[r²SCAN+rVV10] amorphous HfO2 slab terminated by 6.7 F per nm², reaction MoOCl4 → MoOCl3* + Cl* (with one of the surface's O pulled off it and onto the Mo in the product's settled form), cell footprint 1.19 nm² (remark: this method missed its lab check on barriers; a lower path may exist; an unconfirmed saddle; one patch of a glass that a learned potential made; the slab has a lower form): activation barrier from the adsorbed state = 0.95 eV, apparent barrier (transition state vs. separated reactants) = -0.72 eV
[transition-state theory on rev-vdW-DF2//r²SCAN+rVV10] amorphous Si3N4 with 4.3 NH2 and 4.3 NH per nm², MoCl5 adsorbed on a full inhibitor layer of phenol (bound by phenol → C6H5O* + H*; 1.7 per nm²), less one molecule per cell,, 1.16 nm² cell, gas at 10 Pa (remark: not checked against measurements; its electronic state is in doubt; one patch of a glass that a learned potential made; the slab has a lower form; with estimated vibrations): lg θ_eq for molecular adsorption at 400 °C, with no reactions considered = -5.1
[transition-state theory on optB88-vdW//r²SCAN+rVV10] bare Cu(111), reaction Ru(EtCp)2 → Ru(EtCp)* + EtCp* (Ru(EtCp)2 = bis(ethylcyclopentadienyl)ruthenium) at a full inhibitor layer of butyltrihydroxysilane (bound by Si(nBu)(OH)3 → SiC4H11O3* + ½ H2; 5.4 per nm²), 1.48 nm² cell, gas at 10 Pa (remark: not checked against measurements; a surface atom is drawn up, over an unknown barrier; from a constrained structure, not a true saddle; the final products' energy is unknown; the reference layer relaxed to a lower form; with estimated vibrations): log10 of the net rate per site in s⁻¹ at 150 °C, for this reaction in the absence of competing ones = -43.1, log10 of the net rate per site in s⁻¹ at 250 °C, for this reaction in the absence of competing ones = -35.0, log10 of the net rate per site in s⁻¹ at 350 °C, for this reaction in the absence of competing ones = -29.4
[transition-state theory on rev-vdW-DF2//r²SCAN+rVV10] clean W(110) surface, tetrakis(dimethylamido)hafnium adsorbed on a full inhibitor layer of aniline (bound by aniline → C6H6N* + ½ H2; 2.7 per nm²), cell footprint 1.48 nm² (remark: not checked against measurements; with estimated vibrations): activation energy of non-dissociative desorption at 250 °C (Arrhenius) = 0.71 eV, lg(k_des/s⁻¹), molecular desorption, T = 150 °C = 10.6, lg(k_des/s⁻¹), molecular desorption, T = 250 °C = 12.3
[transition-state theory on r²SCAN+rVV10] hydroxylated monoclinic ZrO2(-111), with 4.5 bridging OH per nm², reaction O-H* + Zr(NMe2)4 → O-Zr(NMe2)3* + HNMe2 (Zr(NMe2)4 = tetrakis(dimethylamido)zirconium) at a full inhibitor layer of acetylacetone (enol) (bound by Hacac + OH* → C5H7O2* + H2O; 3.0 per nm²), 1.33 nm² cell, gas at 10 Pa (remark: not checked against measurements; the inhibitors move aside, over an unknown barrier; with estimated vibrations): log10 of the net rate per site in s⁻¹ at 150 °C, for this reaction in the absence of competing ones = -32.0, log10 of the net rate per site in s⁻¹ at 250 °C, for this reaction in the absence of competing ones = -27.5, log10 of the net rate per site in s⁻¹ at 350 °C, for this reaction in the absence of competing ones = -24.4
[rev-vdW-DF2//r²SCAN+rVV10] clean Mo(110) surface, reaction CHO2* + H2 → HCOOH + H* at a full inhibitor layer of HCOOH (bound by HCOOH → CHO2* + ½ H2; 7.2 per nm²), cell footprint 1.54 nm² (remark: r2SCAN+rVV10 missed its lab check on layers' densities and losses): reaction energy from the separated reactants to the adsorbed products = 0.56 eV, E(separated products) − E(separated reactants) = 1.64 eV, E_des of the gaseous product = 1.08 eV
[transition-state theory on optB88-vdW//r²SCAN+rVV10] wurtzite CoO(0001) with 5.7 bridging OH per nm² (a model of cobalt's native oxide), reaction C3H9OSi* + H2O → C3H10OSi + OH* at a full inhibitor layer of (dimethylamino)trimethylsilane (bound by SiMe3(NMe2) + H* → SiC3H9* + C2H7N; 2.8 per nm²), 1.40 nm² cell, gas at 10 Pa (remark: r2SCAN+rVV10 missed its lab check on layers' densities and losses; a higher saddle may lie on the way; the saddle may be that of another motion; the top comes before the co-reactant splits; this method nearly closes the oxide's gap): decadic logarithm of the reverse reaction rate constant, k in s⁻¹, at 250 °C = 7.5, log10 of the reaction probability at 250 °C = -7.8
[transition-state theory on rev-vdW-DF2//r²SCAN+rVV10] clean Ru(0001) surface, reaction [C4H9S]* + RuCpEt(CO)2 → [C4H9S]Ru(C5H5)Et(CO)* + CO (RuCpEt(CO)2 = dicarbonyl(cyclopentadienyl)(ethyl)ruthenium) at a full inhibitor layer of butanethiol (bound by BuSH → C4H9S* + ½ H2; 5.7 per nm²), less one molecule per cell,, 1.57 nm² supercell, gas pressure 10 Pa (remark: not checked against measurements; from a constrained structure, not a true saddle; the final products' energy is unknown; with estimated vibrations): log10 of the net rate per site in s⁻¹ at 150 °C, for this reaction in the absence of competing ones = -31.7, log10 of the net rate per site in s⁻¹ at 250 °C, for this reaction in the absence of competing ones = -26.2, log10 of the net rate per site in s⁻¹ at 350 °C, for this reaction in the absence of competing ones = -22.5